Simulation summary

Within r²SCAN, Ba1 Hf1 Li2 O4 (I-42m, No. 121) is found to have an effective mass of electrons of 0.57 mₑ.

Within GGA-PBEsol, Cl6 Rb1 Sn2 Tl1 (R3, No. 146) is found to have an effective mass of electrons of 0.76 mₑ.

Within GGA-PBEsol, ordered LiMgAs0.5P0.5 (P-4m2, No. 115) (1 + 1 superlattice) is found to have an effective mass of electrons of 0.29 mₑ.

Cu2MnSiS3Te (Cm) was studied in r2SCAN+rVV10 (remark: not the ground state), where its effective mass of electrons equals 1.33 mₑ.

Ag2 Au1 F6 Ga1 (C2/m, No. 12) was studied in GGA-PBEsol (remark: doubtful: two programs disagree under PBEsol), where its effective mass of electrons equals 1.06 mₑ.

RbNa2AgO2 (Pnnm) was studied in mBJ, where its effective mass of electrons equals 0.99 mₑ.

Within GLLB-SC, Mg2Pb2SSe3 (P3m1) is found to have an effective mass of electrons of 0.72 mₑ.

Si2ClF5 (I4mm) was studied in GGA-PBEsol, where its effective mass of electrons equals 1.02 mₑ.

Within r2SCAN+D3(BJ), Mg1 S3 Sn1 (R-3, No. 148) is found to have an effective mass of electrons of 0.67 mₑ.

Cs1 Mg1 Na1 Se2 (I-4m2, No. 119) was studied in GGA-PBEsol, where its effective mass of electrons equals 0.22 mₑ.

Br3 H2 I1 Tl2 (Fmm2, No. 42) was studied in GGA-PBEsol, where its effective mass of electrons equals 0.27 mₑ.

Within HISS, Mg1 O4 Pb3 (P-43m, No. 215) is found to have an effective mass of electrons of 0.69 mₑ.

Na1 Nb1 Se4 Tl2 (I-42m, No. 121) was studied in vdW-DF-cx (remark: doubtful), where its effective mass of electrons equals 0.91 mₑ.

Within HSE, Cs1 F1 H2 Sr1 (P4/mmm, No. 123) is found to have an effective mass of electrons of 0.44 mₑ.

Within r2SCAN+rVV10, Sr4SeTeS2 (Cmmm) (remark: doubtful) is found to have an effective mass of electrons of 0.37 mₑ.

MgSiF6 (magnesium hexafluorosilicate) (R-3, No. 148) was studied in HSE, where its effective mass of electrons equals 0.56 mₑ.